Computed values

According to r2SCAN, MnP3 (space group Pnma, no. 62) has a calculated band gap of 0.00 eV.
At the r2SCAN+U shifted to the HSE06 gap level, K2Ni(SeO4)2·6H2O (space group P2_1/c, no. 14) shows an onset of direct absorption at 1 per μm of 6.57 eV, a calculated onset above band gap of 1.06 eV, an onset of direct absorption at 10 per μm of 7.22 eV, a direct absorption at 589 nm of 0.00 per μm and an efficiency of an ideal solar cell 0.5 μm thick by direct absorption of 0.0 %.
At the r2SCAN level, Sc3Ir2Zn3 (space group P-62m, no. 189) shows a permittivity at 633 nm (ε1) of -7.5 and a permittivity at 633 nm (ε2) of 16.
At the r2SCAN level, BaSr5Ca6 (space group Immm, no. 71) shows a nearest neighbours (Sr–Ca) of 4.09 Å and a nearest neighbours (Ba–Sr) of 4.17 Å.